{"formula": "ZrP2O6F2", "sg": "P-3m1", "xc": "rVV10", "lowest optical-branch frequency at the BZ center (negative for an imaginary mode) [cm-1]": 23.65}
{"formula": "Ga2AlP2Sb", "sg": "Imm2", "xc": "PBEsol", "lowest optical-branch frequency at the BZ center (negative for an imaginary mode) [cm-1]": 68.35}